Simulation summary

Calculations on methoxo(methyl)bis(methylcyclopentadienyl)hafnium adsorbed on chlorinated (-111) surface of monoclinic HfO2 with terminal and bridging Cl coverages of 2.3 and 6.9 nm⁻², respectively (1.31 nm² cell) with transition-state theory on optB88-vdW//r²SCAN+rVV10 (remark: not checked against measurements; includes the strain of a crowded layer) yield an Arrhenius activation energy Ea,des for desorption of the intact molecule, T = 250 °C of 0.84 eV, a log10(k_des/s⁻¹) for molecular desorption at 150 °C of 8.7, a log10(k_des/s⁻¹) for molecular desorption at 250 °C of 10.6, a log10(k_des/s⁻¹) for molecular desorption at 350 °C of 11.9 and a log10(k_des/s⁻¹) for molecular desorption at 450 °C of 12.8.
Calculations on tetrakis(dimethylamido)hafnium adsorbed on a full inhibitor layer of (dimethylamino)dimethyl(octyl)silane (bound by SiMe2(nOct)(NMe2) + H* → SiC10H23* + C2H7N; 2.8 per nm²) on amorphous SiO2 with 4.1×10¹⁴ OH/cm² (1.45 nm² cell) with transition-state theory on ωB97M-V//r²SCAN+rVV10 (remark: not checked against measurements; one patch of a glass that a learned potential made; the slab has a lower form; with estimated vibrations) yield an Arrhenius activation energy Ea,des for desorption of the intact molecule, T = 250 °C of 1.05 eV, a log10(k_des/s⁻¹) for molecular desorption at 150 °C of 6.5, a log10(k_des/s⁻¹) for molecular desorption at 250 °C of 9.0 and a log10(k_des/s⁻¹) for molecular desorption at 350 °C of 10.6.
With transition-state theory on optB88-vdW//r²SCAN+rVV10, we obtain for tetrakis(dimethylamido)hafnium adsorbed on a full inhibitor layer of butyl(dimethylamino)dimethylsilane (bound by SiMe2(nBu)(NMe2) → SiC8H20N* + ½ H2; 1.9 per nm²), less one molecule per cell, on bare Ru(0001) (1.57 nm² cell) (remark: not checked against measurements; the inhibitors move aside, over an unknown barrier; with estimated vibrations) an Arrhenius activation energy Ea,des for desorption of the intact molecule, T = 250 °C of 2.07 eV, a log10(k_des/s⁻¹) for molecular desorption at 150 °C of -1.2, a log10(k_des/s⁻¹) for molecular desorption at 250 °C of 3.6 and a log10(k_des/s⁻¹) for molecular desorption at 350 °C of 6.8.
Calculations on RuO4 adsorbed on (110) face of tungsten with a half monolayer of atomic oxygen adsorbed in threefold hollow positions (2×1 periodicity) (1.13 nm² cell) with transition-state theory on r²SCAN+rVV10 (remark: not checked against measurements; a bond of the adsorbed molecule is much longer than in the gas; includes a rearrangement of the surface) yield an Arrhenius activation energy Ea,des for desorption of the intact molecule, T = 250 °C of 7.33 eV, a base-10 logarithm of the Arrhenius A factor for non-dissociative desorption in s⁻¹ at 250 °C of 17.5, a log10(k_des/s⁻¹) for molecular desorption at 150 °C of -69.8, a log10(k_des/s⁻¹) for molecular desorption at 250 °C of -53.1, a log10(k_des/s⁻¹) for molecular desorption at 350 °C of -41.8 and a log10(k_des/s⁻¹) for molecular desorption at 450 °C of -33.6.
With transition-state theory on r²SCAN+rVV10, we obtain for MoCl5 adsorbed on a full inhibitor layer of phenylphosphonic acid (bound by PhPO3H2 + OH* → PC6H6O3* + H2O; 3.6 per nm²) on amorphous Al2O3 with 7.2×10¹⁴ OH/cm² (1.11 nm² cell) (remark: not checked against measurements; one patch of a glass that a learned potential made; the slab has a lower form; with estimated vibrations) an Arrhenius activation energy Ea,des for desorption of the intact molecule, T = 400 °C of 0.81 eV, a base-10 logarithm of the Arrhenius A factor for non-dissociative desorption in s⁻¹ at 400 °C of 16.5, a log10(k_des/s⁻¹) for molecular desorption at 250 °C of 8.7, a log10(k_des/s⁻¹) for molecular desorption at 400 °C of 10.5 and a log10(k_des/s⁻¹) for molecular desorption at 550 °C of 11.6.
With transition-state theory on r²SCAN+rVV10, we obtain for MoCl5 adsorbed on a full inhibitor layer of benzenethiol (bound by PhSH → C6H5S* + ½ H2; 2.0 per nm²), less one molecule per cell, on pristine Mo(110) (1.54 nm² cell) (remark: not checked against measurements; with estimated vibrations) an Arrhenius activation energy Ea,des for desorption of the intact molecule, T = 400 °C of 6.90 eV, a base-10 logarithm of the Arrhenius A factor for non-dissociative desorption in s⁻¹ at 400 °C of 18.1, a log10(k_des/s⁻¹) for molecular desorption at 250 °C of -48.4, a log10(k_des/s⁻¹) for molecular desorption at 400 °C of -33.6 and a log10(k_des/s⁻¹) for molecular desorption at 550 °C of -24.2.
Calculations on dicarbonyl(cyclopentadienyl)cobalt adsorbed on TiN(111) covered by a complete O layer continuing the N sublattice, with H on one third of the O atoms (0.93 nm² cell) with transition-state theory on rev-vdW-DF2//r²SCAN+rVV10 (remark: not checked against measurements) yield an Arrhenius activation energy Ea,des for desorption of the intact molecule, T = 250 °C of 0.72 eV, a log10(k_des/s⁻¹) for molecular desorption at 150 °C of 9.1, a log10(k_des/s⁻¹) for molecular desorption at 250 °C of 10.7, a log10(k_des/s⁻¹) for molecular desorption at 350 °C of 11.8 and a log10(k_des/s⁻¹) for molecular desorption at 450 °C of 12.6.
Calculations on tricarbonyl(trimethylenemethane)ruthenium adsorbed on a full inhibitor layer of butanethiol (bound by BuSH + OH* → C4H9S* + H2O; 4.1 per nm²) on native oxide of molybdenum, modeled as amorphous MoO3 with 4.1 OH per nm² (1.46 nm² cell) with transition-state theory on optB88-vdW//r²SCAN+rVV10 (remark: not checked against measurements; one patch of a glass that a learned potential made; with estimated vibrations) yield an Arrhenius activation energy Ea,des for desorption of the intact molecule, T = 250 °C of 0.87 eV, a log10(k_des/s⁻¹) for molecular desorption at 150 °C of 7.2, a log10(k_des/s⁻¹) for molecular desorption at 250 °C of 9.2 and a log10(k_des/s⁻¹) for molecular desorption at 350 °C of 10.5.
Calculations on bis(ethylcyclopentadienyl)ruthenium adsorbed on a full inhibitor layer of butanethiol (bound by BuSH → C4H9S* + ½ H2; 5.9 per nm²) on pristine Cu(100) (1.01 nm² cell) with transition-state theory on r²SCAN+rVV10 (remark: not checked against measurements; crowded by its periodic images; with estimated vibrations) yield an Arrhenius activation energy Ea,des for desorption of the intact molecule, T = 250 °C of 0.59 eV, a base-10 logarithm of the Arrhenius A factor for non-dissociative desorption in s⁻¹ at 250 °C of 18.2, a log10(k_des/s⁻¹) for molecular desorption at 150 °C of 11.2 and a log10(k_des/s⁻¹) for molecular desorption at 250 °C of 12.6.